Computed values

Within r2SCAN on HSE06 geometries, a carbon–aluminum defect pair (C_Si–Al_Si) in β-silicon nitride (charge 0, spin 1/2, about C1 symmetry, nucleus: N with 2 Si at 1.72 Å, with the most spin) is found to have a ¹⁴N nuclear quadrupole coupling constant of 4.62 MHz and an atomic spin population (Voronoi partitioning) of 0.720 electrons.